r2SCAN+U+rVV10 shifted to the HSE06 gap run on Cl8 Hg2 K1 Mn1 in No. 2 finished: refractive index n for 589 nm light polarised at 47° to the c axis = 1.95, index of refraction at 589 nm along a principal axis tilted 27° from b = 2.14, RI at 589 nm (vibration direction 30° from a) = 2.22
r2SCAN shifted to the HSE06 gap + SOC run on Ba3 Bi2 O6 in No. 139 finished: RI at 589 nm (polarization ⊥ c) = 2.68, n (E ∥ c, λ = 589 nm) = 2.38
r2SCAN+U shifted to the HSE06 gap run on Ni(SO4)2 in R3 finished: RI at 589 nm (polarization ⊥ c) = 1.95, n (E ∥ c, λ = 589 nm) = 1.83
r2SCAN shifted to the HSE06 gap run on NaMoO3F in P21/m finished: refractive index n for 589 nm light polarised at 12° to the c axis = 1.88, b-axis refractive index at 589 nm = 1.95, RI at 589 nm (vibration direction 32° from a) = 2.06
r2SCAN shifted to the HSE06 gap run on O12 Ra1 Sr2 Y6 in No. 174 finished: RI at 589 nm (polarization ⊥ c) = 1.95, n (E ∥ c, λ = 589 nm) = 1.98
r2SCAN+rVV10 shifted to the HSE06 gap run on C3H2AgN3O3 in P21/c finished: RI at 589 nm (vibration direction 22° from a) = 1.63, b-axis refractive index at 589 nm = 2.14, refractive index n for 589 nm light polarised at 29° to the c axis = 2.19
r2SCAN shifted to the HSE06 gap run on F8 Li1 Na1 Tl2 in No. 10 finished: RI at 589 nm (vibration direction 16° from a) = 1.63, b-axis refractive index at 589 nm = 1.65, refractive index n for 589 nm light polarised at 11° to the c axis = 1.66
r2SCAN+U shifted to the HSE06 gap run on Ba1 O8 P2 V1 in No. 12 finished: refractive index n for 589 nm light polarised at 16° to the c axis = 1.80, index of refraction at 589 nm along a principal axis tilted 3° from b = 1.81, RI at 589 nm (vibration direction 22° from a) = 1.96
r2SCAN shifted to the HSE06 gap run on F6 Mg1 Rb1 Tl1 in No. 74 finished: RI at 589 nm (along a) = 1.50, b-axis refractive index at 589 nm = 1.46, n (E ∥ c, λ = 589 nm) = 1.46
r2SCAN shifted to the HSE06 gap run on Ca1 Mg3 N6 Ta2 in No. 12 finished: refractive index n for 589 nm light polarised at 35° to the c axis = 2.73, RI at 589 nm (vibration direction 47° from a) = 2.81, b-axis refractive index at 589 nm = 3.11
r2SCAN shifted to the HSE06 gap run on WSb2O6 in P21 finished: b-axis refractive index at 589 nm = 2.28, RI at 589 nm (vibration direction 26° from a) = 2.41, refractive index n for 589 nm light polarised at 19° to the c axis = 2.56 [experimental value: WSb2O6 (tungstibite, P21212): refractive index = 2.285 (single crystal, at 589 nm, least principal value)]
r2SCAN shifted to the HSE06 gap run on As2 Ca1 H1 K3 O8 in No. 12 finished: n (E ∥ c, λ = 589 nm) = 1.62, b-axis refractive index at 589 nm = 1.63, refractive index along a* (λ = 589 nm) = 1.65
r2SCAN+rVV10 shifted to the HSE06 gap run on Al1 Se2 Ta4 Te6 in No. 44 finished: RI at 589 nm (along a) = 3.36, b-axis refractive index at 589 nm = 2.76, n (E ∥ c, λ = 589 nm) = 3.47
r2SCAN+U shifted to the HSE06 gap run on KCeO2 in R-3m finished: RI at 589 nm (polarization ⊥ c) = 1.93, n (E ∥ c, λ = 589 nm) = 1.83
r2SCAN+rVV10 shifted to the HSE06 gap run on C14H30N4O10 in No. 2 finished: index of refraction at 589 nm along a principal axis tilted 39° from b = 1.54, refractive index n for 589 nm light polarised at 51° to the c axis = 1.68, refractive index n for 589 nm light polarised at 40° to the c axis = 1.71
r2SCAN+rVV10 shifted to the HSE06 gap run on Cl2 I2 Rb2 Sn1 in No. 139 finished: RI at 589 nm (polarization ⊥ c) = 2.39, n (E ∥ c, λ = 589 nm) = 2.23